According to HSE, CeEr2YN4 [P2/m] (remark: 4f levels left out) has a computed band gap of 0.0 eV.